DFT results

Compound	Symmetry	Case	Theory	Energy relative to the unstrained cell [meV/atom]	Uniaxial stress, positive in tension [GPa]
LaPbAlTiO6	F-43m	+3% uniaxial strain along [001]	MACE-MPA-0+D3(BJ) (machine-learned potential)	6.853	6.122